Crystal, Space group, System, Theory, Remark, "K site-projected magnetic moment inside the PAW augmentation sphere, defect charge +3 [Bohr magnetons]"
YAl3N4, Cm, "K on Al's site, an ordered alloy, on the 2a site with 4 N neighbours at a mean 1.95 Å", r²SCAN, this charge state isn't settled, 0.00